Simulation summary

formula & symmetry & theory & holes' distance to the next band at their edge [eV] \\
\hline
BeGaSiN3 & Cc & a calculation of effective masses (r2SCAN on HSE06's structure, without spin-orbit coupling) & 0.01 \\